{"compound": "amorphous In-Zn oxide (In:Zn = 2:1)", "system": "Zn atom (neighbours O at 1.90, 1.90 and 1.96 Å; nearest metal Zn at 2.95 Å; 2.38 Å from the defect) at an O vacancy (charge +2; the missing O was bonded to 2 In and 1 Zn; nearest metals In at 2.1 Å, Zn at 2.4 Å, In at 3.0 Å, Zn at 3.0 Å and In at 3.2 Å)", "method": "r2SCAN", "remark": "not checked against measurements; a learned potential made the glass; includes a lasting rearrangement of the glass; without the cell's charged background, about 0.2 eV higher per unit of positive charge; with the core hole its sign may differ", "Zn 1s binding energy shift in the initial-state approximation, relative to the Zn mean in the pristine film [eV]": 0.73, "initial-state chemical shift of the Zn 1s XPS binding energy from the same atom's defect-free value [eV]": 0.82}
{"compound": "amorphous oxide of Ga and Zn in the atomic ratio 1:2", "system": "Zn atom (bonded to 4 O; 2.99 Å from the defect) at an O vacancy (charge +2; the missing O was bonded to 1 Ga and 2 Zn; nearest metals Zn at 2.4 Å, Ga at 2.4 Å, Zn at 3.0 Å, Zn at 3.2 Å and Zn at 3.5 Å)", "method": "r2SCAN", "remark": "not checked against measurements; a learned potential made the glass; without the cell's charged background, about 0.2 eV higher per unit of positive charge; with the core hole its sign may differ", "Zn 1s binding energy shift in the initial-state approximation, relative to the Zn mean in the pristine film [eV]": 0.84, "initial-state chemical shift of the Zn 1s XPS binding energy from the same atom's defect-free value [eV]": 0.94}
{"compound": "amorphous oxide of In and Zn in the atomic ratio 1:3", "system": "Zn atom (bonded to 4 O; 3.49 Å from the defect) at an O vacancy (charge +2; the missing O was bonded to 2 In and 1 Zn; nearest metals In at 2.4 Å, In at 2.4 Å, Zn at 2.7 Å, Zn at 3.0 Å and Zn at 3.4 Å)", "method": "r2SCAN", "remark": "not checked against measurements; a learned potential made the glass; without the cell's charged background, about 0.2 eV higher per unit of positive charge; with the core hole its sign may differ", "Zn 1s binding energy shift in the initial-state approximation, relative to the Zn mean in the pristine film [eV]": -0.34, "initial-state chemical shift of the Zn 1s XPS binding energy from the same atom's defect-free value [eV]": -0.18}
{"compound": "amorphous multicomponent oxide with In, Ga and Zn cations in a mole ratio of 1:3:6", "system": "Zn atom (bonded to 3 O; to 4 O without the defect; 1.92 Å from the defect) at an O vacancy (charge 0; the missing O was bonded to 1 Ga and 3 Zn; nearest metals Zn at 1.7 Å, Zn at 1.7 Å, Zn at 1.9 Å, Ga at 2.1 Å and Ga at 3.3 Å)", "method": "r2SCAN", "remark": "not checked against measurements; a learned potential made the glass; with the core hole its sign may differ", "Zn 1s binding energy shift in the initial-state approximation, relative to the Zn mean in the pristine film [eV]": 0.65, "initial-state chemical shift of the Zn 1s XPS binding energy from the same atom's defect-free value [eV]": 0.19}